{"compound": "Ge(100)-(2×1), with one F on each dimer atom", "system": "etch step (*Ge)2GeF2 + F(g) → (*Ge)GeF3 + *Ge• (F• breaking the Ge-Ge back bond; once the site has reacted with 1 F2), 1.28 nm² cell", "method": "r2SCAN+rVV10", "remark": "its electronic state is in doubt", "zero-point contribution to the reaction energy, referenced to the separated reactants and taken to the product [eV]": 0.05}